Simulation summary

We ran HSE06 on Feᵢ in c-BN (q = +1, 1 unpaired spin) (remark: from a small supercell, whose images affect the defect strongly; rough, as a distortion around the defect is nearly unstable) and found that its Fe–B stretching force constant for the 2 nearest B neighbors is 20.0 eV/Å², its spring constant for stretching between iron and the 3rd to 4th closest boron atoms is 17.7 eV/Å², its Fe–N stretching force constant for the nearest N atom is 21.6 eV/Å², its bond-stretching force constant between iron and its 2nd closest nitrogen atom is 19.8 eV/Å², its k_stretch(Fe–N) for the 3rd nearest N is 17.6 eV/Å² and its k_stretch(Fe–N) for the 4th–6th nearest N is 13.7 eV/Å².